With DFT (PBE), we obtain for the (11-20) ordered Mg₀.₅Zn₀.₅O surface (space group R3m) (film thickness 6.5 Å) an electron affinity χ of 3.56 eV.
Calculations on the (1 1 0) rock-salt OZn surface (space group Fm-3m) (film thickness 6.0 Å) with hybrid DFT (HSE06) yield an electron affinity χ of 4.61 eV. Experiment gives OZn (P63mc) an electron affinity of 4.3 eV (quoted as conduction band energy).
Calculations on a free-standing 2D crystal of 1T-HfSe₂ (2-layer slab) with HSE06@PBE yield an electron affinity χ of 4.68 eV.
With DFT (r2SCAN), we obtain for the (1 1 0) zinc-blende AlAs surface (film thickness 14.1 Å) an electron affinity χ of 4.48 eV. As measured, AlAs (zincblende, F-43m) has an electron affinity of 3.5 eV (298 K).
With HSEsol, we obtain for the (0001) 4H-Ge surface (H-capped slab of thickness 20.0 Å) an electron affinity χ of 3.83 eV.
Calculations on the (10-10) BaNaP surface (space group P-62m) (film thickness 13.6 Å) with DFT (PBEsol) yield an electron affinity χ of 1.80 eV.
With PW91, we obtain for a free-standing 2D crystal of In₆SSe₅ (remark: doubtful) an electron affinity χ of 4.34 eV.
Calculations on the (11-20) ordered AlP₀.₅As₀.₅ surface (space group R3m) (film thickness 5.9 Å) with PBE+D3(BJ) yield an electron affinity χ of 4.90 eV.
With HSE06@PBE, we obtain for the (1 0 0) Ge₃Si₂Sn surface (space group I-4m2) (H-capped slab of thickness 4.1 Å) an electron affinity χ of 2.88 eV.
Calculations on a free-standing 2D crystal of HfPtS₄ with PW91 yield an electron affinity χ of 4.88 eV.
Calculations on a free-standing 2D crystal of PtS₂ (space group P-3m1) (4-layer slab) with r²SCAN+rVV10 yield an electron affinity χ of 4.93 eV.
Calculations on a free-standing 2D crystal of ordered SnS₀.₅Se₀.₅ (space group P2₁/m) (number of layers: 1) with HSE03 yield an electron affinity χ of 3.27 eV.
With HSE06@PBE, we obtain for a sheet of 4H-SnSe2 (space group P63mc) (3 layers) (remark: doubtful) an electron affinity χ of 5.22 eV. Measurements on SnSe2 (P-3m1) find an electron affinity of 5.18 eV (n-type).
Calculations on the (10-10) surface of wurtzite InSb (space group P63mc) (15.9 Å film) with DFT (r2SCAN) yield an electron affinity χ of 3.98 eV. In experiments on InSb (F-43m), the electron affinity is 4.59 eV (300 K).
Calculations on the (0001) β-N₄Sn₃ surface (film thickness 8.6 Å) with DFT (PBEsol) (remark: doubtful: the cell's symmetry or starting geometry may have kept it from a lower structure) yield an electron affinity χ of 5.74 eV.
Calculations on the (11-20) Mg₃P₂ surface (space group P-3m1) (film thickness 10.3 Å) with DFT (PBEsol) yield an electron affinity χ of 3.59 eV.